{"formula": "Ta5Ga2C3", "sg": "R-3m, no. 166", "xc": "r²SCAN+DMFT at 600 K with a fixed double counting, paramagnetic", "paramagnetic DMFT band gap [eV]": 0.0, "DMFT mass enhancement": 1.06, "Sommerfeld constant per formula unit calculated within DMFT [mJ/(mol K²)]": 5.3, "largest equal-time local moment along one axis in DMFT [μ_B]": 1.65, "largest long-time local moment (z component, paramagnetic DMFT) [μ_B]": 0.07}
{"formula": "ScMn6Si6", "sg": "P6/mmm, no. 191", "xc": "r²SCAN+DMFT at 600 K with a fixed double counting, paramagnetic", "paramagnetic DMFT band gap [eV]": 0.0, "largest equal-time local moment along one axis in DMFT [μ_B]": 2.13, "largest long-time local moment (z component, paramagnetic DMFT) [μ_B]": 1.05}
{"formula": "LaNiCd", "sg": "P-62m", "case": "double counting: fixed, bands: r2scan, kelvin: 600", "xc": "r²SCAN+DMFT at 600 K with a fixed double counting, paramagnetic", "paramagnetic DMFT band gap [eV]": 0.0, "DMFT mass enhancement": 1.09, "Sommerfeld constant per formula unit calculated within DMFT [mJ/(mol K²)]": 5.6, "largest long-time local moment (z component, paramagnetic DMFT) [μ_B]": 0.05, "largest equal-time local moment along one axis in DMFT [μ_B]": 0.95}
{"formula": "Mn2Ir", "sg": "Cmcm, no. 63", "xc": "PBEsol+DMFT at 600 K with a fixed double counting, paramagnetic", "paramagnetic DMFT band gap [eV]": 0.0, "largest equal-time local moment along one axis in DMFT [μ_B]": 3.62, "long-lived local magnetic moment (DMFT) [μ_B]": 3.41}
{"formula": "MnCo", "sg": "Pm-3m, no. 221", "case": "double counting: fixed, bands: pbesol, kelvin: 600", "xc": "PBEsol+DMFT at 600 K with a fixed double counting, paramagnetic", "paramagnetic DMFT band gap [eV]": 0.0, "long-lived local magnetic moment (DMFT) [μ_B]": 3.22, "largest equal-time local moment along one axis in DMFT [μ_B]": 3.46}
{"formula": "Nb4GaC2", "sg": "P63/mmc", "case": "double counting: fixed, bands: pbesol, kelvin: 600", "xc": "PBEsol+DMFT at 600 K with a fixed double counting, paramagnetic", "paramagnetic DMFT band gap [eV]": 0.0, "DMFT mass enhancement": 1.09, "Sommerfeld constant per formula unit calculated within DMFT [mJ/(mol K²)]": 11.1, "largest long-time local moment (z component, paramagnetic DMFT) [μ_B]": 0.12, "largest equal-time local moment along one axis in DMFT [μ_B]": 1.70}
{"formula": "Sc4CoGe8", "sg": "Pmm2, no. 25", "xc": "PBEsol+DMFT at 600 K with a fixed double counting, paramagnetic", "paramagnetic DMFT band gap [eV]": 0.0, "DMFT mass enhancement": 1.10, "Sommerfeld constant per formula unit calculated within DMFT [mJ/(mol K²)]": 13.9, "largest equal-time local moment along one axis in DMFT [μ_B]": 1.34, "largest long-time local moment (z component, paramagnetic DMFT) [μ_B]": 0.10}
{"formula": "Zr5Co4Ni", "sg": "P4/mmm, no. 123", "xc": "PBEsol+DMFT at 600 K with a fixed double counting, paramagnetic", "paramagnetic DMFT band gap [eV]": 0.0, "DMFT mass enhancement": 1.64, "Sommerfeld constant per formula unit calculated within DMFT [mJ/(mol K²)]": 40.2, "largest equal-time local moment along one axis in DMFT [μ_B]": 1.52, "largest long-time local moment (z component, paramagnetic DMFT) [μ_B]": 0.53}